compound	system	functional	remark	Ta 4f7/2 binding energy shift relative to the substrate peak [eV]	initial-state part of BE(Ta 4f7/2) − BE(substrate Ta 4f7/2) [eV]	Ta 4f7/2 core-level shift from the substrate line (final-state part only) [eV]
bare θ-TaN(0001), ending in Ta	surface Ta atom (bonded to H and 3 N, and to C of the adsorbate; level with the adsorbate-free surface's top heavy atom) beside reacted SiMe3(NMe2) (split into C4H12NSi (on Ta), CH2 (on Ta) and H (on Ta)), coverage 1.12 per nm²	r2SCAN ΔSCF on r2SCAN+rVV10 geometries	its lab check passed, but had no case like this; the surface is metastable, as it has a lower form; other products may be lower	-0.70	-0.31	-0.39
amorphous Ta₂O₅ with 4.7 OH groups/nm²	surface Ta atom (bonded to 6 O; 3.8 Å below the adsorbate-free surface's top heavy atom) beside intact adsorbed pyridine, 0.79 nm⁻² coverage	r2SCAN ΔSCF on r2SCAN+rVV10 geometries	its lab check passed, but had no case like this; one small patch, and a learned potential made the glass; the surface is metastable, as it has a lower form; less sure for a transition metal in a compound	-0.03	-0.09	0.06